monoclinic LuHOSe (P21/m) | PBEsol | modulus of rigidity (Hill average) 28.80 GPa | Young's modulus (Voigt–Reuss–Hill average) 76.08 GPa | ν_H 0.321 | isotropic aggregate V_P 3.871 km s⁻¹ | S-wave velocity of the polycrystalline material 1.988 km s⁻¹
Ag5Pt (Cmmm), on the lattice of Rh5Pt | SevenNet-0 (machine-learned potential) | minimum optical phonon frequency ω_min at the Γ point (imaginary modes negative) 120.6 1/cm
monoclinic Cd3HgZn2Te6 (Cm), biaxially strained by +3% in the (100) plane | HSE06 | a-axis length 19.15 Å | b lattice parameter 4.671 Å | lattice constant c 9.351 Å | crystallographic density D_x 5.870 g/cc | average nearest-neighbour interatomic distance 2.756 Å | shortest Cd–neighbor distance in the first coordination shell 2.838 Å
monoclinic In4AsPSb2 (Cm), +3.6% [010]/[100] shear strain | r2SCAN+SOC | E_strain 2.512 meV per atom | shear stress 0.724 GPa
trigonal ZrSn2S2Se4 (P3m1), -2.4% strain applied along the [0001] axis | r2SCAN+D3(BJ) (remark: without LO-TO splitting) | highest phonon wavenumber at q = 0 (without LO–TO splitting) 323 1/cm
trigonal InGaBP3 (P3m1) | PBEsol (remark: doubtful: the gap is so narrow that the bands may be inverted) | directionally averaged hole effective mass (harmonic mean) 0.193 m0
orthorhombic TiIrPtAu (Pmmm), in the unit cell of TiIrPtNi | PBEsol (remark: without LO-TO splitting) | highest phonon wavenumber at q = 0 (without LO–TO splitting) 275 1/cm
Ba2Cu2Cd2S5 (C2/m), +1% uniaxial strain along [001] | PBEsol | V/N 22.2 Å³/atom
Ga5P4Sb (Cm) | N12 | V/N 21.3 Å³/atom
tetragonal Cd4SnSb (P4/mmm), in the unit cell of Mg4SnSb | PBEsol | electronic DOS in a window of about ±0.2 eV centered on the Fermi energy 0.372 states/eV per atom | free-carrier plasma energy averaged over all directions 5.385 eV | bare in-plane plasma frequency ω_p,ab 5.331 eV | c-axis Drude plasma frequency 5.489 eV | directionally averaged resistivity–mean free path product 15.71 10⁻¹⁶ Ω m² | basal-plane ρλ 15.93 10⁻¹⁶ Ω m²
orthorhombic calcium trisulfide (Aea2) | PBEsol+D3(BJ) (remark: without LO-TO splitting) | highest phonon wavenumber at q = 0 (without LO–TO splitting) 476 1/cm
KMg4SbBi2 (P4/mmm), +2.4% uniaxial strain along [001] | TM | calculated minimum direct band gap 0.867 eV